Task: estimate the RPBE on rescaled rev-vdW-DF2 geometries result for Mg in place of one Co atom 1.9 Å below the Co/Si-terminated CoSi2(110) surface (Mg relaxes off the site) (remark: the same calculation in rev-vdW-DF2 missed its lab check on pure metals; a host atom moved far off its site; metastable, as the impurity lies over 1 eV lower away from the site).
Answer: Mg-for-Co substitutional energy E_subst (reference states: pure solid Mg, pure ferromagnetic solid Co) 2.11 eV and ΔE_seg (this site minus the equivalent site at 3.8 Å depth) -1.00 eV

Q: What does RPBE on rescaled rev-vdW-DF2 geometries give for Nb in place of one Ir atom 0.7 Å below the stepped Ir(211) surface (remark: the same calculation in rev-vdW-DF2 missed its lab check on pure metals)?
A: The formation energy of substitutional Nb on the Ir site (referenced to the elemental solids) is -1.94 eV and the ΔE_seg (this site minus the equivalent site at 4.6 Å depth) is -0.13 eV.